Task: estimate the PET-MAD-S 1.6 (machine-learned potential) result for AsGaIn2PSb (space group Cm) (+3.38% [100]/[010] shear strain).
Answer: lowest ω_opt(Γ) (< 0 if imaginary) 54.69 1/cm

Q: What does r²SCAN give for B2 CoTi (+2% (110) biaxial strain)?
A: The lowest ω_opt(Γ) (< 0 if imaginary) is 223.4 1/cm.

Task: estimate the MACE-MPA-0 (machine-learned potential) result for intermetallic Ag2Al3 (space group P-3m1).
Answer: lowest ω_opt(Γ) (< 0 if imaginary) 62.20 1/cm

Q: What does PET-OMat-S (machine-learned potential) give for intermetallic Sc2AuAl (space group P4/mmm)?
A: The lowest ω_opt(Γ) (< 0 if imaginary) is 89.76 1/cm.

Task: estimate the LDA result for NSiTi2 (space group R-3m).
Answer: lowest ω_opt(Γ) (< 0 if imaginary) 183.0 1/cm

Task: estimate the GGA-PBEsol result for calcium copper oxide (Ca2CuO4) (space group I4/mmm) (fixed Sr2CuO4 cell).
Answer: lowest ω_opt(Γ) (< 0 if imaginary) 61.84 1/cm

Q: What does PET-MAD-S 1.6 (machine-learned potential) give for TiRh2In (space group P4/mmm) (remark: doubtful: it relaxed to a cell whose proportions differ from the given one's by over 8%)?
A: The lowest ω_opt(Γ) (< 0 if imaginary) is 87.14 1/cm.

Q: What does GGA-PBEsol give for Ca2Rh3Cd (space group R-3m) (on the lattice of Ca2Rh3Zn)?
A: The lowest ω_opt(Γ) (< 0 if imaginary) is 72.54 1/cm.

Q: What does GGA-PBEsol give for C4CoHgN4SSe3 (space group P1) (fixed CdHgC4N4Se3S cell)?
A: The lowest ω_opt(Γ) (< 0 if imaginary) is 34.12 1/cm.

Task: estimate the PET-MAD-S 1.6+D3(BJ) (machine-learned potential) result for Cu2BeSiS3Se (space group Cm).
Answer: lowest ω_opt(Γ) (< 0 if imaginary) 94.45 1/cm

Task: estimate the PET-OMat-S (machine-learned potential) result for AlB3N3P (space group Cm).
Answer: lowest ω_opt(Γ) (< 0 if imaginary) 167.6 1/cm

Q: What does r²SCAN give for ordered In0.75Al0.25As (space group R3m)?
A: The lowest ω_opt(Γ) (< 0 if imaginary) is 38.33 1/cm.

Q: What does r²SCAN give for Al5C3N (space group P63mc) (+1% strain applied along the [11-20] axis)?
A: The lowest ω_opt(Γ) (< 0 if imaginary) is 84.63 1/cm, the mean electronic dielectric constant ε_∞ is 6.499 and the directionally averaged long-wavelength refractive index is 2.549.

Q: What does PET-MAD-S 1.6 (machine-learned potential) give for ScIn2AlN4 (space group Amm2)?
A: The lowest ω_opt(Γ) (< 0 if imaginary) is 90.63 1/cm, the orientation-averaged phonon thermal conductivity at 300 K is 59.17 W m⁻¹ K⁻¹ and the Tr(κ_L)/3 at 300 K with zero isotopic mass variance is 59.54 W m⁻¹ K⁻¹.

Task: estimate the r²SCAN result for L12 Fe3Pt (space group Pm-3m) (+2.4% (110) biaxial strain).
Answer: lowest ω_opt(Γ) (< 0 if imaginary) 110.8 1/cm

Q: What does HSE06 give for intermetallic NiCu2 (space group I4/mmm) (-2.4% strain applied along the [110] axis)?
A: The lowest ω_opt(Γ) (< 0 if imaginary) is 138.9 1/cm.

Q: What does PET-OMat-S (machine-learned potential) give for CsSbTe2 (space group R3m)?
A: The lowest ω_opt(Γ) (< 0 if imaginary) is 41.98 1/cm.

Q: What does PET-OMat-S (machine-learned potential) give for intermetallic ScRuRhGa (space group F-43m)?
A: The lowest ω_opt(Γ) (< 0 if imaginary) is 158.6 1/cm.

Task: estimate the GGA-PBEsol result for CaMg5Se6 (space group C2/m) (+0.5% biaxial strain in the (100) plane).
Answer: lowest ω_opt(Γ) (< 0 if imaginary) 91.15 1/cm, mean electronic dielectric constant ε_∞ 6.602 and directionally averaged long-wavelength refractive index 2.569

Q: What does HSE06 give for rutile GeO2 (space group P42/mnm) (+1.8% shear strain between [001] and [100])?
A: The lowest ω_opt(Γ) (< 0 if imaginary) is 172.7 1/cm.

Task: estimate the PET-MAD-S 1.6+D3(BJ) (machine-learned potential) result for zinc aluminum selenide (ZnAl2Se4) (space group I-42m) (+2% (110) biaxial strain).
Answer: lowest ω_opt(Γ) (< 0 if imaginary) 91.42 1/cm

Q: What does GGA-PBEsol give for TlGa2AlAs4 (space group I-42m)?
A: The lowest ω_opt(Γ) (< 0 if imaginary) is 51.91 1/cm.

Q: What does PET-OMAD-S (machine-learned potential) give for tantalum aluminum carbide (Ta3AlC2) (space group P63/mmc) (+1% strain applied along the [0001] axis)?
A: The lowest ω_opt(Γ) (< 0 if imaginary) is 46.29 1/cm.

Q: What does LDA give for HgPbS2 (space group P-4m2) (at 2 GPa)?
A: The lowest ω_opt(Γ) (< 0 if imaginary) is -27.27 1/cm.